We ran DFT-PBEsol on the Au impurity on the (111) surface of Cu (copper) [Fm-3m] ((557) vicinal, no reconstruction, ⟨110⟩/{100} steps, terrace width 12.4 Å, Au terrace adatom (hcp hollow), Au–Au separation 7.6 Å along the step direction) and found that its height relative to the unrelaxed terrace is 1.97 Å and its nearest Au–Cu separation is 2.49 Å.

When the 11 non-hydroxyl O atoms (those within 4 Å of the defect) at interstitial H (charge +1; as a hydroxyl; nearest metals In at 2.6 Å, In at 2.7 Å, In at 2.7 Å, Zn at 2.9 Å and Ga at 2.9 Å) in amorphous In-Ga-Zn oxide (In:Ga:Zn = 5:1:6) is calculated with DFT-r2SCAN (remark: not checked against measurements; a learned potential made the glass; includes a lasting rearrangement of the glass; without the cell's charged background, about 0.2 eV higher per unit of positive charge), the average O 1s XPS binding-energy shift (initial-state approximation, referenced to the same atoms without the defect) is 0.09 eV.

We ran rev-vdW-DF2//r2SCAN+rVV10 on the etch step *Ti + *Br → TiBr(g) (the Ti is an adatom, and takes Br from the terrace) on Ti(0001) with 0.8 Br per nm² on its terrace (1.19 nm² cell) (remark: not checked against measurements; its electronic state is in doubt; r2SCAN+rVV10's magnetism here may be an artefact; the open-shell product is less sure) and found that its reaction energy to the separated products is 4.95 eV and its energy change on desorption of the gaseous product is 4.94 eV.

When a Cl atom (in Cl3Zr; bonded to Zr; one of 2 alike) of reacted ZrCl4 (split into Cl3Zr (on Al and O) and Cl (on Al)) on bare a-Al$_2$O$_3$ (adsorbed at an areal density of 0.90/nm²) is calculated with HSE06 ΔSCF on r2SCAN+rVV10 geometries (remark: not checked against measurements; one small patch, and a learned potential made the glass; other products may be lower), the Cl 2p3/2 binding energy shift relative to Cl bonded to Zr in gas-phase ZrCl$_4$ is -1.08 eV.

When an H atom (nearest O at 0.973 and 2.36 Å; its O has Ga at 2.07 Å (which has 5 O), Zn at 2.15 Å (4 O), In at 2.32 Å (5 O)) at interstitial H (charge 0; as a hydroxyl; nearest metals Ga at 2.4 Å, Zn at 2.6 Å, In at 2.7 Å, Ga at 3.2 Å and Zn at 3.2 Å) in amorphous InGaZnO4 of low density (4.75 g/cm³) is calculated with HSE06 on r2SCAN geometries (remark: not checked against measurements; a learned potential made the glass; it may ionize in a larger cell), the ¹H isotropic hyperfine coupling constant is 0.0 MHz, the smallest-magnitude principal value of the ¹H hyperfine tensor is -1.0 MHz, the principal ¹H hyperfine coupling constant of intermediate magnitude is -1.3 MHz and the principal value of A(¹H) with the largest magnitude is 2.5 MHz.

When [Fe(H$_2$O)$_6$]³⁺(aq) + C$_9$H$_6$NO⁻(aq) ⇌ [Fe(C$_9$H$_6$NO)(H$_2$O)$_4$]²⁺(aq) + 2 H$_2$O (ligand, in any protonation state: 8-hydroxyquinolinate) is calculated with PBE0-D3(BJ)/SMD//B3LYP-D4 with 12 explicit outer waters (remark: the same calculation in ωB97M-V/SMD missed its lab check; the method's mean absolute error on like measurements is 3.3 log units; a ligand is largely a radical, so the oxidation state is only formal), the log10 K$_{assoc}$ at T = 25 °C is 14.1.

We ran ωB97M-V/C-PCM//B3LYP-D4 on HF$_2$⁻-mediated Si–N bond breaking in the Si(OH)$_3$-NHSiH$_3$ cluster model of silicon nitride in water (no explicit water beyond the model, etchant concentration 1 mol·L⁻¹, associative mechanism) (remark: this method missed its lab check; with so few waters the separated reactants lie too high, so the etchant seems too reactive) and found that its ΔG of the product complex vs. separated reactants (25 °C) is -39.1 kJ mol⁻¹.

We ran RPBE molecular dynamics on one impact of a neutral 50 eV Ar atom on GaN(0001), with three Cl for every four top Ga atoms (incident along the normal, on a line that passes 1.42 Å from Cl 1.8 Å above the top and 0.16 Å from Ga 0.1 Å below the top, slab at 0 K) (remark: not checked against measurements; one trajectory, not a mean) and found that its number of bonds of the slab remaining broken among retained atoms, after relaxation is 8 and its number of bonds formed in the slab between the remaining atoms after relaxation is 5.

We ran r2SCAN+rVV10//rev-vdW-DF2 on the reaction SiH2Cl2* → SiH2Cl* + Cl* on Si-terminated IrSi(011) (axes b < a < c) precovered with 4.4 PF3 per nm² (1.57 nm² of surface per periodic cell) (remark: not checked against measurements) and found that its reaction energy E$_{rxn}$, non-interacting separate adsorbates is -1.00 eV.

When the band of the Hf-Cl stretch of Cl bonded to Hf (the lower in wavenumber of 2 such; one mode per cell) at the reacting site before the step O-H* + O-HfCl3* → (O)2HfCl2* + HCl (earlier: HfCl4 binds at O-H and loses Cl as HCl; one surface proton had also moved) on HfO$_2$(001) (monoclinic, hydroxylated, 7.6 bridging OH/nm²) (cell covering 1.1 square nanometres) is calculated with DFT-PBEsol, the bond length averaged over the stretching bonds is 2.416 Å.

We ran HSE06 on r2SCAN geometries on an In atom (bonded to 5 O; to 6 O without the defect; 2.51 Å from the defect) at an O vacancy holding two H (charge 0; as two H on metals; the missing O was bonded to 2 In and 1 Zn; nearest metals Zn at 2.0 Å, In at 2.2 Å, In at 2.5 Å, Zn at 2.7 Å and In at 3.5 Å) in amorphous In-Zn-O with In:Zn = 5:1 (remark: such values missed their lab check, which had only other elements; a learned potential made the glass; includes a lasting rearrangement of the glass) and found that its ¹¹⁵In C_Q is -279 MHz.

We ran optB88-vdW//rev-vdW-DF2 on the reaction Rh(EtCp)(chd)* → Rh(cyclo[CH2CHCHCHCHCH])(EtCp)* + H* on Rh(211) precovered with 11.2 H per nm² (1.78 nm² cell, chd: 1,3-cyclohexadiene) (remark: the same calculation in rev-vdW-DF2 missed its lab check on clean surfaces' barriers; the barrier may be far too high, as the path may not begin at the reactant's lowest pose; only an estimate, as no saddle converged; further bonds break past the saddle) and found that its activation energy from the adsorbed reactant is 0.99 eV and its transition-state energy referenced to the vapor-phase reactant is -1.71 eV.

When the point defect $\mathrm{Ni_{Al}}$ in wurtzite aluminum nitride (charge +1, spin 1, about C3v symmetry, nucleus: N with 1 Ni at 1.93 Å and 3 Al at 1.94 Å, 1.93 Å from the atom with the most spin) is calculated with DFT-HSE06 (remark: may be spin-contaminated), the site-projected net spin of p character (PAW sphere) is -0.176 electrons.

We ran HSE06 ΔSCF on r2SCAN geometries on a Ga atom (neighbours O at 1.81, 1.85 and 1.87 Å; H at 1.63 Å; nearest metal Ga at 3.00 Å; 1.63 Å from the defect) at an O vacancy holding two H (charge +2; as one H on metal and a hydroxyl; the missing O was bonded to 3 Ga and 1 Zn; nearest metals Ga at 1.8 Å, Ga at 2.0 Å, Ga at 2.4 Å, Zn at 2.7 Å and Ga at 3.5 Å) in a-InGaZnO (In:Ga:Zn = 1:4:1) (remark: not checked against measurements; a learned potential made the glass; without the cell's charged background, about 0.2 eV higher per unit of positive charge) and found that its ΔBE(Ga 2p) relative to the Ga mean in the defect-free film is -0.02 eV.

When the reaction Hf-O + NH3 → Hf-NH2 + H-O of one molecule with one Hf-O bond in HfAl$_2$O$_5$ in the amorphous state (single representative site, r(Hf–O) = 2.07 Å, 7 O on the attacked Hf, 1 Al + 2 Hf on the leaving O, angles to the bond 109°/114°) is calculated with r2SCAN+rVV10 (remark: this method missed its lab check on reaction energies; a learned potential made the glass; other bonds change too; the search is unsure in glasses with a metal; the molecule splits at another bond first; the attacked bond doesn't fully break), the reaction free energy ΔG (T = 25 °C, p = 1 bar for each gas) is 2.41 eV, the reaction free energy ΔG (T = 400 °C, p = 1 bar for each gas) is 3.08 eV and the reaction free energy ΔG (T = 900 °C, p = 1 bar for each gas) is 3.95 eV.

When the reaction CoCp(CO)2* → Co(cyclo[CCHCHCHCH])(CO)2* + H* on Si-terminated CoSi2(111) precovered with 5.4 CH3 per nm² (1.49 nm² cell) is calculated with harmonic transition-state theory on r2SCAN+rVV10//rev-vdW-DF2 (remark: the same calculation in rev-vdW-DF2 missed its lab check on clean surfaces' barriers; the surface itself rearranges; may be too fast, as any rise to the separated fragments isn't counted), the 200 °C forward rate constant, log10(k/s⁻¹) is 5.2, the 300 °C forward rate constant, log10(k/s⁻¹) is 7.0, the 400 °C forward rate constant, log10(k/s⁻¹) is 8.2 and the log10 γ (reaction probability per gas-phase collision with the surface, no blocking by the layer, 300 °C) is -2.0.